- SnGeSi [C2/m, monoclinic], -0.5% biaxial strain parallel to (001): PBEsol density of states within about 0.2 eV of the Fermi energy 0.094 states/eV per atom, total energy per atom referenced to zero strain 0.558 meV/atom, half-trace of the in-plane stress tensor (compression negative) -0.590 GPa